Simulation summary

Sr4HfPbO8 [P2/m], +4.5% [001]/[010] shear strain
functional: evGW0@PBEsol
calculated minimum direct band gap: 3.312 eV